With r2SCAN, we obtain for Ni at the [1-210](10-13) STGB in hcp Ru (tilt axis [1-210], boundary plane (10-13)) (one solute atom per 0.67 nm²) (remark: this method missed its lab check) a lowest segregation energy, referenced to a substitutional site in bulk Ru (negative values favour segregation) of -0.45 eV. Calculations on nickel segregated at the Ru(0001)∥Ta-terminated WC-type TaN(0001) coincidence interface (one solute atom per 1.01 nm², matched at 16:13 surface cells, rotated by 13.9°, TaN strained by 2.2% and 2.2%) with r2SCAN (remark: not checked against measurements; an idealized interface, with no sites tried inside the TaN) yield a lowest segregation energy, referenced to a substitutional site in bulk Ru (negative values favour segregation) of -0.73 eV.